First-principles data

HSE06 gives Ru substituting for Zn (Ru(Zn)) in zinc oxide (charge +3, spin 1/2, about Cs symmetry, nucleus: Zn with 4 O at 1.96 to 2.08 Å, 3.42 Å from the atom with the most spin) a ⁶⁷Zn quadrupolar coupling constant CQ of 14.7 MHz, a η_EFG of 0.18, a Voronoi spin population of the atom of 0.006 electrons, a l = 0 projected spin population in the atom's PAW sphere of 0.001 electrons, a p-projected spin magnetization within the atom's PAW sphere of 0.003 electrons and an integrated d spin density inside the atomic PAW sphere of 0.002 electrons.